| formula | space group | system | theory | remark | result | measured |
|---|---|---|---|---|---|---|
| CaMg2Sb2 | P-3m1 | - | r²SCAN+rVV10 | - | net moment 0.00 μB/atom | - |
| tetragonal Y₂O₂Te(001) | No. 139 | - | r²SCAN | - | surface energy 0.70 J/m2 | - |
| monoclinic Sc₅Te₈(111̄) | No. 12 | - | r²SCAN | on (11−1), N next to Sc, H to Sc and Te | barrier to splitting adsorbed NH3 in r2SCAN 2.12 eV; barrier to splitting gaseous NH3 in r2SCAN 0.93 eV; energy of NH3's fragments side by side in r2SCAN 0.87 eV; transition-state energy for splitting NH3 in r2SCAN 0.928 eV | - |
| trigonal MgZn₂P₂(101̄0) | No. 164 | - | r²SCAN | - | surface energy 0.71 J/m2 | - |
| monoclinic Ca₂V₂O₇ | No. 12 | - | a learned potential, harmonic, on a structure that the potential relaxed and DFT didn't | - | lowest optical phonon at Γ (negative if imaginary) by a learned potential 110 cm⁻¹; highest phonon at Γ without the LO shift by a learned potential 930 cm⁻¹; lowest phonon among the waves that double the cell (negative if imaginary) by a learned potential 52 cm⁻¹; most imaginary phonon (negative, or 0 if there is none) by a learned potential 0 cm⁻¹; top of the phonon spectrum by a learned potential 1013 cm⁻¹; mean phonon frequency by a learned potential 385 cm⁻¹ | - |
| tetragonal YIn₂Pb(212) | No. 123 | - | r²SCAN | - | surface energy 0.67 J/m2 | - |
| orthorhombic LaZn₃Ge(130) | No. 63 | - | r²SCAN | - | surface energy 1.09 J/m2 | - |
| Th3P4-type Th₃As₄ | - | - | r²SCAN+rVV10 | - | volume 24.9 Å³/atom | - |
| CaTa2O6 | Pnma | - | HSE06 | - | theoretical least direct gap 5.15 eV; theoretical band gap with spin-orbit coupling 5.13 eV | CaTa2O6 (phase not stated): band gap 4.0 eV |
| orthorhombic CdTi₂O₅ | No. 63 | - | r²SCAN | - | volume 12.4 Å³/atom | - |
| cubic PuGe₃ | No. 221 | dilute Ga impurity | r²SCAN | - | heat of solution of Ga -0.35 eV; heat of solution of Ga at saturation -0.11 eV; change of volume by one atom of Ga 0.1 Å³; excess of the heat at saturation over that from the element 0.24 eV | - |
| cubic Mn₂Ge₃O₈ | No. 212 | - | r²SCAN+U | - | shear modulus 49 GPa; Young's modulus 132 GPa | - |
| tetragonal Sc₄Ir₃Zn | No. 139 | - | r²SCAN | - | shear modulus 64 GPa; Young's modulus 169 GPa | - |
| tetragonal Mg₃Au₂Sn | No. 123 | - | r²SCAN | - | net moment 0.00 μB/atom | - |
| orthorhombic Sc₂TiPt₃ | No. 71 | - | r²SCAN | - | surface energy of the lowest termination of the easiest face 1.29 J/m²; work function of the lowest termination of the easiest face 3.64 eV | - |
| orthorhombic AgIn₃As₂Se₂ | No. 42 | - | r²SCAN+rVV10 | - | bulk modulus 56 GPa | - |
| hexagonal Zr₆CoAl₂(112̄0) | No. 189 | - | r²SCAN | - | surface energy 1.72 J/m2 | - |
| monoclinic Sr₄Nb₃O₁₀ | No. 14 | - | r²SCAN+rVV10 | - | theoretical band gap 0.00 eV | - |
| tetragonal Hf₄ZrN₅ | No. 87 | - | PBEsol | - | density 12.66 g/cm³; energy above competing phases 22 meV/atom; states at Fermi level 0.31 per eV per atom | - |
| triclinic Ag₁₆SnGe₇O₂₄ | No. 1 | - | HSE06 | - | energy of formation -0.86 eV/atom | - |
| tetragonal NaLaS₂ | No. 141 | - | r²SCAN+rVV10 | - | density 3.73 g/cm³; energy above competing phases -42 meV/atom; cohesive energy 5.01 eV/atom | - |
| chalcopyrite CdSnAs₂ | - | - | the study of doping limits (r²SCAN+rVV10, against HSE06's band edges) | - | n-type doping limit below the conduction-band bottom -0.80 eV; p-type doping limit above the valence-band top -0.11 eV | - |
| Sr24Hf5SiO36 | P-3 | - | HSE06 | - | theoretical band gap 5.02 eV | - |
| tetragonal K₂PtIn | No. 129 | - | r²SCAN | - | net moment 0.00 μB/atom | - |